Calculations on RhPt4Ag3 (P3m1) with MACE-MPA-0 (machine-learned potential) yield an elastic constant C44 of 25.02 GPa, a Poisson's ratio (Hill average) of 0.383, a longitudinal speed of sound in a polycrystal of 3.664 km/s, a transverse speed of sound in a polycrystal of 1.599 km/s and an elastic Debye temperature of 212.0 K.
With PET-OMat-S (machine-learned potential), we obtain for Nb3Co2Al3 (P-62m) an elastic constant C44 of 38.02 GPa, a Poisson's ratio (Hill average) of 0.376, a longitudinal speed of sound in a polycrystal of 5.749 km/s, a transverse speed of sound in a polycrystal of 2.562 km/s and an elastic Debye temperature of 344.8 K.
With PET-MAD-S 1.6 (machine-learned potential), we obtain for NbSbO5 (P4/nmm) an elastic constant C44 of 42.24 GPa, a Poisson's ratio (Hill average) of 0.306, a longitudinal speed of sound in a polycrystal of 5.706 km/s, a transverse speed of sound in a polycrystal of 3.018 km/s and an elastic Debye temperature of 415.2 K.
With SevenNet-0 (machine-learned potential), we obtain for Co5AlCu (I4mm) an elastic constant C44 of 70.80 GPa, a Poisson's ratio (Hill average) of 0.355, a longitudinal speed of sound in a polycrystal of 5.426 km/s, a transverse speed of sound in a polycrystal of 2.572 km/s and an elastic Debye temperature of 383.6 K.
With PET-MAD-S 1.6 (machine-learned potential), we obtain for Li4RhAg3 (R-3m) an elastic constant C44 of 15.19 GPa, a Poisson's ratio (Hill average) of 0.361, a longitudinal speed of sound in a polycrystal of 3.475 km/s, a transverse speed of sound in a polycrystal of 1.622 km/s and an elastic Debye temperature of 224.0 K.
With PBEsol, we obtain for Ti (Fd-3m) an elastic constant C44 of 39.07 GPa, a largest spin moment on one atom of 0.926 μB, a Poisson's ratio (Hill average) of 0.331, a longitudinal speed of sound in a polycrystal of 5.814 km/s, a transverse speed of sound in a polycrystal of 2.923 km/s and an elastic Debye temperature of 377.0 K. In experiments on Ti (P63/mmc), the Poisson's ratio is 0.34 (>99% purity), the longitudinal speed of sound is 6130 m/s, or 6.13 km/s (293 K) and the transverse speed of sound is 3.1 km/s (isotropic). In experiments on Ti (phase not stated), the Debye temperature is 420 K (calorimetric, from low-temperature heat capacity).
With SevenNet-0 (machine-learned potential), we obtain for Cd2Hf7O16 (R-3) an elastic constant C44 of 71.37 GPa, a Poisson's ratio (Hill average) of 0.335, a longitudinal speed of sound in a polycrystal of 5.363 km/s, a transverse speed of sound in a polycrystal of 2.674 km/s and an elastic Debye temperature of 385.6 K.
With LDA, we obtain for Ti2FeN (P6_3/mmc) (remark: doubtful) an elastic constant C44 of 34.33 GPa, a Poisson's ratio (Hill average) of 0.345, a longitudinal speed of sound in a polycrystal of 7.417 km/s, a transverse speed of sound in a polycrystal of 3.612 km/s and an elastic Debye temperature of 544.5 K.
Calculations on Rb2AlF6 (P-3m1) (15 GPa) with PET-MAD-S 1.6 (machine-learned potential) yield an elastic constant C44 of 37.79 GPa, a Poisson's ratio (Hill average) of 0.353, a longitudinal speed of sound in a polycrystal of 5.594 km/s, a transverse speed of sound in a polycrystal of 2.668 km/s and an elastic Debye temperature of 390.4 K.
With PET-OMat-S (machine-learned potential), we obtain for Hf3MnCo2 (P-3m1) an elastic constant C44 of 78.06 GPa, a Poisson's ratio (Hill average) of 0.305, a longitudinal speed of sound in a polycrystal of 4.452 km/s, a transverse speed of sound in a polycrystal of 2.358 km/s and an elastic Debye temperature of 313.9 K.
With PET-OMat-S (machine-learned potential), we obtain for W2Co3Cu (R-3m) an elastic constant C44 of 108.5 GPa, a Poisson's ratio (Hill average) of 0.287, a longitudinal speed of sound in a polycrystal of 5.354 km/s, a transverse speed of sound in a polycrystal of 2.929 km/s and an elastic Debye temperature of 421.4 K.
Calculations on Lu2Pd3ZnSi4 (P-4m2) with r2SCAN yield an elastic constant C44 of 50.72 GPa, a Poisson's ratio (Hill average) of 0.346, a longitudinal speed of sound in a polycrystal of 4.839 km/s, a transverse speed of sound in a polycrystal of 2.350 km/s and an elastic Debye temperature of 308.6 K.
Calculations on Co6ZrSi4 (P-6m2) with PET-OMat-S (machine-learned potential) yield an elastic constant C44 of 133.6 GPa, a Poisson's ratio (Hill average) of 0.265, a longitudinal speed of sound in a polycrystal of 7.106 km/s, a transverse speed of sound in a polycrystal of 4.021 km/s and an elastic Debye temperature of 582.2 K.
With SevenNet-0 (machine-learned potential), we obtain for BaPdMnGa (R3m) an elastic constant C44 of 10.09 GPa and a Poisson's ratio (Hill average) of 0.344.
With SevenNet-l3i5 (machine-learned potential), we obtain for Sc5RhAu4 (P4/mmm) an elastic constant C44 of 32.92 GPa, a Poisson's ratio (Hill average) of 0.399, a longitudinal speed of sound in a polycrystal of 3.889 km/s, a transverse speed of sound in a polycrystal of 1.598 km/s and an elastic Debye temperature of 200.6 K.
Calculations on Li2TeI6 (R-3) with PET-MAD-S 1.6+D3(BJ) (machine-learned potential) yield an elastic constant C44 of 6.21 GPa and a Poisson's ratio (Hill average) of 0.230.
Calculations on half-Heusler ZrPdPb (F-43m) with r2SCAN yield an elastic constant C44 of 58.53 GPa, a Poisson's ratio (Hill average) of 0.307, a longitudinal speed of sound in a polycrystal of 4.331 km/s, a transverse speed of sound in a polycrystal of 2.284 km/s and an elastic Debye temperature of 270.3 K.
With MACE-MPA-0+D3(BJ) (machine-learned potential), we obtain for Sr3Bi2Se6 (R-3m) an elastic constant C44 of 27.99 GPa and a Poisson's ratio (Hill average) of 0.268.
Calculations on NbPt3 (Pm-3m) (with the lattice vectors of NbIr3) with r2SCAN yield an elastic constant C44 of 116.8 GPa, a Poisson's ratio (Hill average) of 0.367, a longitudinal speed of sound in a polycrystal of 5.079 km/s, a transverse speed of sound in a polycrystal of 2.326 km/s and an elastic Debye temperature of 317.7 K.
Calculations on Dy3Zn3Si2Ge (P-62m) with MACE-MPA-0 (machine-learned potential) yield an elastic constant C44 of 57.43 GPa, a Poisson's ratio (Hill average) of 0.284, a longitudinal speed of sound in a polycrystal of 4.097 km/s, a transverse speed of sound in a polycrystal of 2.250 km/s and an elastic Debye temperature of 277.4 K.
Calculations on SrLu2HfO6 (R-3) with MACE-MPA-0+D3(BJ) (machine-learned potential) yield an elastic constant C44 of 53.78 GPa, a Poisson's ratio (Hill average) of 0.282, a longitudinal speed of sound in a polycrystal of 5.159 km/s, a transverse speed of sound in a polycrystal of 2.842 km/s and an elastic Debye temperature of 383.8 K.
With vdW-DF2, we obtain for Sr (Im-3m) an elastic constant C44 of 17.35 GPa and a Poisson's ratio (Hill average) of 0.221. When Sr (Fm-3m) is measured, the Poisson's ratio is 0.284.
With N12, we obtain for MgTiIrAl (F-43m) an elastic constant C44 of 117.4 GPa, a Poisson's ratio (Hill average) of 0.284, a longitudinal speed of sound in a polycrystal of 5.556 km/s, a transverse speed of sound in a polycrystal of 3.052 km/s and an elastic Debye temperature of 412.8 K.
Calculations on NiAs-type CrS (with the lattice vectors of TiS) with SevenNet-0 (machine-learned potential) yield an elastic constant C44 of 11.60 GPa, a Poisson's ratio (Hill average) of -0.167, a longitudinal speed of sound in a polycrystal of 2.450 km/s, a transverse speed of sound in a polycrystal of 1.852 km/s and an elastic Debye temperature of 240.2 K.